First-principles data

r²SCAN with semicore states predicts that an O atom (bonded to 1 In, 1 Ga and 1 Zn at 1.81 to 2.08 Å) in low-density a-InGaZnO4 model with ρ = 4.75 g·cm⁻³ (non-defective cell, melt-quench realization 1) (remark: such values missed their lab check; a learned potential made the glass) has a C_Q (e²qQ/h) of ¹⁷O of -4.26 MHz.
HSE06 on r²SCAN geometries predicts that an O atom (neighbours Zn at 1.97 Å (which has 4 O), In at 2.10 Å (5 O), In at 2.14 Å (5 O), In at 2.62 Å (5 O); 2.54 Å from the defect) at an O vacancy holding two H (charge 0; as two H on metals; the missing O was bonded to 3 In and 1 Zn; nearest metals Zn at 1.9 Å, In at 2.1 Å, In at 2.2 Å, In at 2.7 Å and Zn at 3.2 Å) in amorphous InZnO_x (In/Zn = 1/1) (remark: such values missed their lab check; a learned potential made the glass) has a C_Q (e²qQ/h) of ¹⁷O of 4.06 MHz and a quadrupole asymmetry parameter η of 0.81.
HSE06 on r²SCAN geometries gives an O atom (bonded to 3 In and 1 Zn; to 2 In and 1 Zn without the defect; 3.79 Å from the defect) at interstitial H (charge -1; as a hydroxyl; nearest metals Ga at 2.5 Å, In at 2.8 Å, Zn at 2.8 Å, Zn at 3.2 Å and Ga at 3.3 Å) in amorphous In-Ga-Zn oxide (In:Ga:Zn = 3:1:2) (remark: such values missed their lab check; a learned potential made the glass; it may ionize in a larger cell; metals trap two of the electrons, and in HSE06 such forms are almost never as stable as charge +1) a C_Q (e²qQ/h) of ¹⁷O of 2.91 MHz.
LAK on r²SCAN geometries predicts that an O atom (neighbours Zn at 1.92 Å (which has 4 O), Zn at 1.93 Å (3 O), Zn at 2.00 Å (4 O), Zn at 2.03 Å (3 O); 2.46 Å from the defect) at an O vacancy holding one H (charge +1; as H on metal; the missing O was bonded to 4 Zn; nearest metals Zn at 1.7 Å, Zn at 2.1 Å, Zn at 2.7 Å, Zn at 2.7 Å and Ga at 3.2 Å) in amorphous GaZnO_x (Ga/Zn = 1/5) (remark: such values missed their lab check; a learned potential made the glass) has a C_Q (e²qQ/h) of ¹⁷O of -1.96 MHz and a quadrupole asymmetry parameter η of 0.50.
r2SCAN meta-GGA gives an O atom (bonded to 4 In; 2.74 Å from the defect) at interstitial H (charge -1; as a hydroxyl; nearest metals Zn at 2.5 Å, In at 2.5 Å, In at 2.5 Å, In at 2.7 Å and Zn at 2.9 Å) in amorphous In-Ga-Zn oxide (In:Ga:Zn = 4:2:3) (remark: such values missed their lab check; a learned potential made the glass; it may ionize in a larger cell; metals trap two of the electrons, and in HSE06 such forms are almost never as stable as charge +1) a C_Q (e²qQ/h) of ¹⁷O of -2.24 MHz and a quadrupole asymmetry parameter η of 0.59.
r2SCAN meta-GGA gives an O atom (bonded to 3 In and 1 Ga; 3.91 Å from the defect) at interstitial H (charge -1; as H on metal; nearest metals In at 1.8 Å, In at 2.1 Å, In at 2.9 Å, In at 2.9 Å and In at 3.2 Å) in amorphous In-Ga-Zn-O (In:Ga:Zn = 10:1:1) (remark: such values missed their lab check; a learned potential made the glass; usually not the lowest form at this charge) a C_Q (e²qQ/h) of ¹⁷O of -2.74 MHz and a quadrupole asymmetry parameter η of 0.41.
LAK on r²SCAN geometries gives an O atom (bonded to 1 In and 2 Ga; 3.08 Å from the defect) at an O vacancy (charge +2; the missing O was bonded to 3 In and 1 Ga; nearest metals In at 2.2 Å, Ga at 2.3 Å, In at 2.5 Å, In at 2.6 Å and Ga at 3.8 Å) in amorphous InGaO_x (In/Ga = 1/1) (remark: such values missed their lab check; a learned potential made the glass; the sign means little, as η is near 1) a C_Q (e²qQ/h) of ¹⁷O of -3.86 MHz.
LAK on r²SCAN geometries gives an O atom (bonded to 3 Ga at 1.81 to 1.95 Å) in amorphous GaZnO_x (Ga/Zn = 5/1) (non-defective cell, melt-quench realization 2) (remark: such values missed their lab check; a learned potential made the glass) a C_Q (e²qQ/h) of ¹⁷O of 3.81 MHz.
HSE06 on r²SCAN geometries predicts that an O atom (bonded to 4 In and 1 Zn; 3.89 Å from the defect) at interstitial H (charge -1; as H on metal; nearest metals Zn at 1.6 Å, In at 2.0 Å, Zn at 2.8 Å, Zn at 3.5 Å and Zn at 3.6 Å) in amorphous In-Ga-Zn-O (In:Ga:Zn = 2:1:2) (remark: such values missed their lab check; a learned potential made the glass; usually not the lowest form at this charge; the sign means little, as η is near 1) has a C_Q (e²qQ/h) of ¹⁷O of -1.33 MHz.
r2SCAN meta-GGA gives an O atom (bonded to 2 In and 1 Ga; 2.89 Å from the defect) at interstitial H (charge +1; as a hydroxyl; nearest metals In at 2.7 Å, In at 2.8 Å, In at 2.8 Å, Ga at 3.0 Å and In at 3.2 Å) in amorphous InGaO_x (In/Ga = 3/1) (remark: such values missed their lab check; a learned potential made the glass; includes a lasting rearrangement of the glass) a C_Q (e²qQ/h) of ¹⁷O of 5.88 MHz and a quadrupole asymmetry parameter η of 0.32.
LAK on r²SCAN geometries predicts that an O atom (bonded to 4 Zn; 2.97 Å from the defect) at an O vacancy holding one H (charge +1; as H on metal; the missing O was bonded to 4 Zn; nearest metals Zn at 1.8 Å, Zn at 1.8 Å, Zn at 2.4 Å, Zn at 2.9 Å and Zn at 3.1 Å) in amorphous InZnO_x (In/Zn = 1/5) (remark: such values missed their lab check; a learned potential made the glass; the sign means little, as η is near 1) has a C_Q (e²qQ/h) of ¹⁷O of 1.68 MHz.
r²SCAN with semicore states predicts that an O atom (bonded to 2 In and 1 Zn at 1.93 to 2.25 Å) in amorphous In-Ga-Zn-O (In:Ga:Zn = 5:1:6) (non-defective cell, melt-quench realization 4) (remark: such values missed their lab check; a learned potential made the glass; the sign means little, as η is near 1) has a C_Q (e²qQ/h) of ¹⁷O of 4.06 MHz.
r2SCAN meta-GGA predicts that an O atom (bonded to 2 In and 1 Zn at 1.91 to 2.12 Å) in amorphous In-Ga-Zn-O (In:Ga:Zn = 3:2:1) (non-defective cell, melt-quench realization 1) (remark: such values missed their lab check; a learned potential made the glass) has a C_Q (e²qQ/h) of ¹⁷O of 4.87 MHz and a quadrupole asymmetry parameter η of 0.20.
r2SCAN meta-GGA gives an O atom (bonded to 1 In, 1 Ga and 2 Zn; to 1 Ga and 2 Zn without the defect; 3.09 Å from the defect) at an O vacancy holding one H (charge +1; as H on metal; the missing O was bonded to 1 In and 2 Zn; nearest metals Zn at 1.8 Å, In at 2.0 Å, Zn at 2.8 Å, Zn at 2.9 Å and Zn at 3.0 Å) in amorphous In-Ga-Zn-O (In:Ga:Zn = 1:1:2) (remark: such values missed their lab check; a learned potential made the glass) a C_Q (e²qQ/h) of ¹⁷O of 2.87 MHz and a quadrupole asymmetry parameter η of 0.61.
r2SCAN meta-GGA gives an O atom (bonded to 2 Ga and 1 Zn; 2.92 Å from the defect) at interstitial H (charge -1; as H on metal; nearest metals Ga at 1.6 Å, In at 2.4 Å, Zn at 2.9 Å, Ga at 2.9 Å and Ga at 3.0 Å) in amorphous In-Ga-Zn-O (In:Ga:Zn = 1:3:6) (remark: such values missed their lab check; a learned potential made the glass; usually not the lowest form at this charge) a C_Q (e²qQ/h) of ¹⁷O of 5.28 MHz and a quadrupole asymmetry parameter η of 0.29.
LAK on r²SCAN geometries gives an O atom (bonded to 1 Ga and 3 Zn; 3.79 Å from the defect) at interstitial H (charge -1; as H on metal; nearest metals Zn at 1.7 Å, In at 1.9 Å, Zn at 2.5 Å, In at 2.9 Å and Zn at 3.2 Å) in amorphous In-Ga-Zn-O (In:Ga:Zn = 1:1:4) (remark: such values missed their lab check; a learned potential made the glass; usually not the lowest form at this charge) a C_Q (e²qQ/h) of ¹⁷O of 1.65 MHz.